Within DFT (PBEsol), monoclinic CsRbGe2Cl6 in Pm is found to have a ΔH_mix relative to RbGeCl3 (P21/m) and CsGeCl3 (P21/m) of 1.876 meV/atom.